Computed values

| Formula | Space group | Case | Functional | Strain normal to the (0001) plane [%] |
|---|---|---|---|---|
| trigonal Pt9LiAg2 | P-3m1 | -1.6% biaxial strain in the (0001) plane | DFT (r2SCAN) | 1.512 |
| Ga3AlPSb3 | R3m | -0.5% biaxial strain in the (0001) plane | DFT (r2SCAN) | 0.246 |
| rhombohedral NaUO4 | R-3m | +1.2% biaxial strain in the (0001) plane | DFT (r2SCAN) | -1.223 |
| rhombohedral W4Mo3 | R-3m | +2.4% biaxial strain in the (0001) plane | DFT (r2SCAN) | -1.888 |
| trigonal AlSiO3 | P-31m | +1.5% biaxial strain in the (0001) plane | hybrid DFT (HSE06) | -0.882 |
| Hg5Se4Te | R3m | +3% biaxial strain in the (0001) plane | DFT (r2SCAN) | -2.521 |
| hexagonal URhIn | P-62m | +1% biaxial strain in the (0001) plane | DFT (PBEsol) | -1.432 |
| Ru2AgCu4 | R3m | +2.25% biaxial strain in the (0001) plane | DFT (r2SCAN) | -1.756 |
| trigonal lead metaantimonate (PbSb2O6) | P-31m | -3% biaxial strain in the (0001) plane | DFT (r2SCAN) | 3.538 |
| Nb2V3Fe | R-3m | +1.6% biaxial strain in the (0001) plane | DFT (r2SCAN) | -1.754 |
| trigonal MnFe2Co4Pt2 | P3m1 | -1% biaxial strain in the (0001) plane | DFT (PBEsol) | 0.860 |
| rhombohedral Ga4B3As7 | R3m | +1% biaxial strain in the (0001) plane | hybrid DFT (HSE06) | -0.356 |